DFT results

| compound | symmetry | case | method | remark | result |
|---|---|---|---|---|---|
| HF adsorbed on α-cristobalite SiO2(101) with 4.9 Si-CH3 per nm² | - | coverage 0.61 per nm², intact | rev-vdW-DF2//r²SCAN+rVV10 | not checked against measurements | adsorption energy (negative if bound) -0.40 eV |
| silicon dangling bond with one oxygen and two silicon neighbors close to the interface of a HfO2/SiO2 bilayer on Si(001) (model 2) | - | 0.5 Å into the Si from interface 1, the upper (001) face of Si against SiO2, total charge +1, reaction: Si-H + H on an anion → bare Si + H2 | HISS | one path at one site in one model; the reactants have a lower arrangement; the same calculation in HSE06 missed its lab check | forward barrier 0.96 eV; reaction energy (final less initial state) 0.17 eV |
| Ga dangling bond with two As and one O back-bond near the Al2O3/Ga-terminated GaAs(001) interface | - | 0.5 Å into the GaAs from interface 2, the lower cation-terminated (001) face of GaAs against Al2O3, total charge +1, reaction: Ga-H + H on an anion → bare Ga + H2 | DFT-HSE06 | one path at one site in one model; not checked against measurements | energy of the initial state relative to the neutral dangling bond alone, H2 in the gas and a hole at the valence edge of GaAs -1.31 eV; energy of the transition state relative to the neutral dangling bond alone, H2 in the gas and a hole at the valence edge of GaAs -0.42 eV; energy of the final state relative to the neutral dangling bond alone, H2 in the gas and a hole at the valence edge of GaAs -0.71 eV |
| bulk crystalline MgCl2 | R-3m | etch reaction MgCl2(s) + 2 Hhfac(g) → Mg(hfac)2(g) + 2 HCl(g) | ωB97M-V//r²SCAN+rVV10 | only r2SCAN+rVV10 has a lab check's verdict | overall reaction energy per atom removed 1.24 eV |
| H–Si(100)(2×1) with one Si–H bond per dimer atom | - | O atom (in C10H14IrO4; bonded to C and Ir; one of 4 alike) of the adsorbed product of the step Si-H* + Ir(acac)3 → Si-Ir(acac)2* + Hacac, adsorbate coverage of 0.85 per nm² | r²SCAN on r²SCAN+rVV10 geometries | the product may have lower forms | Bader charge of O (ground state) -1.11 e; range of the initial-state O 1s shifts over the like atoms (highest less lowest) 0.10 eV |
| Si nitride Si-N scission by H3PO4 (Si(NH2)3-N(SiH3)2 cluster, aqueous phase) | - | explicit solvation by 3 further H2O, 1 mol dm⁻³ etchant, associative mechanism as an alternative to the lowest route found | PBE0-D3(BJ)/SMD//B3LYP-D4 | this method missed its lab check; rough, as a constrained structure stands in for a saddle; ωB97M-V's Si-N barriers are far below those from measured etch rates | Gibbs energy barrier at 25 °C (largest rise from the reactants or any minimum reached first) 64.1 kJ/mol |
| Cl-covered InP(110) at a coverage of 12.2 Cl atoms/nm², starting from the clean surface | - | reaction 1/2 Cl2(g) → Cl(surface), simulation cell with a 1.47 nm² cross-section parallel to the surface | HSE06//r²SCAN+rVV10 | r2SCAN+rVV10 missed its lab check on metals; a rebuilt layer, which a real surface needn't reach | mean reaction energy (from zero up to this coverage) -1.47 eV; mean reaction energy (from 10.9 per nm² up to this coverage) -1.50 eV |
| initially clean Ru(10-10) after adsorption of 2.2 O atoms per nm² | - | reaction 1/2 O2(g) → O(surface), simulation cell with a 0.92 nm² cross-section parallel to the surface | r²SCAN+rVV10 | this method missed its lab check; r2SCAN+rVV10's magnetism here may be an artefact | mean reaction energy (from zero up to this coverage) -2.92 eV; mean reaction energy (from 1.1 per nm² up to this coverage) -2.97 eV |
| amorphous Si3N4 with 4.3×10¹⁴ cm⁻² NH2 and 4.3×10¹⁴ cm⁻² NH | - | reaction C7H5O2* + H* → PhCOOH at a full inhibitor layer of benzoic acid (bound by PhCOOH + NH2* → C7H5O2* + NH3; 4.3 per nm²), cell footprint 1.16 nm² | r²SCAN+rVV10 | this method missed its lab check on layers' densities and losses; its edge-sharing tetrahedra may be unusually reactive; one patch of a glass that a learned potential made; the saddle may be that of another motion; the slab has a lower form | activation barrier 2.51 eV |
| gaseous SiH3(OPh) | - | name: (phenoxy)silane | PBE0-D3(BJ)//ωB97X-D3(BJ) | not checked against measurements; the ion is at best metastable | adiabatic electron affinity -0.55 eV; anion vertical detachment energy 1.44 eV |
| a-InGaZnO4 at a low density of 4.75 g/cm³ | - | O atom (bonded to 1 In, 2 Ga and 1 Zn at 1.89 to 2.27 Å), quenched, defect-free, sample ID 3 | HSE06 on r²SCAN geometries | such values missed their lab check; a learned potential made the glass | quadrupole coupling C_Q of ¹⁷O -3.38 MHz |
| gaseous TeHMe | - | name: hydrido(methyl)tellurium | CCSD(T)//ωB97X-D3(BJ) | not checked against measurements | vertical ionization energy 8.38 eV; adiabatic ionization energy 8.36 eV |
| InSb | F-43m | coherent (111) twin boundary, rotation twin, 3% compression along the plane normal, enthalpy at that constant normal stress, repeat distance 36 Å | TASK on r²SCAN geometries | not checked against measurements; a shift away from the gap comes only from the repetition | theoretical band gap narrowing -0.006 eV; valence band edge relative to the perfect crystal's -0.001 eV; conduction band edge relative to the perfect crystal's 0.006 eV |
| zincblende GaSb | F-43m | hydrogen at an interstitial site complexed with hydrogen at an interstitial site, lowest-energy configuration for each charge state | DD-r²SCAN | not checked against measurements | isotropic principal value of the elastic dipole (positive if it expands the crystal) (charge 0) 2.4 eV |
| initially clean Mo(110) after adsorption of 10.7 Br atoms per nm² | - | reaction HBr(g) → Br(surface) + 1/2 H2(g), simulation cell with a 0.84 nm² cross-section parallel to the surface | RPBE//r²SCAN+rVV10 | r2SCAN+rVV10 missed its lab check | mean reaction energy (from zero up to this coverage) -0.90 eV |
| In-Ga-Zn oxide (amorphous, 5:1:6 metal atomic ratio) | - | O atom (bonded to 1 In and 3 Zn at 1.97 to 2.19 Å), quenched, defect-free, sample ID 2 | HSE06 on r²SCAN geometries | such values missed their lab check; a learned potential made the glass | quadrupole coupling C_Q of ¹⁷O 2.90 MHz |